Q: What does PBEsol+Gutzwiller give for AuCu₄Ti (F-43m)?
A: The ratio of the Gutzwiller effective mass to the band mass is 1.04, the T-linear electronic heat capacity coefficient per formula unit within the Gutzwiller approximation (GA) is 11.5 mJ/(mol K²) and the r.m.s. on-site magnetic moment per Cartesian component at the largest-moment site (Gutzwiller method) is 1.59 Bohr magnetons.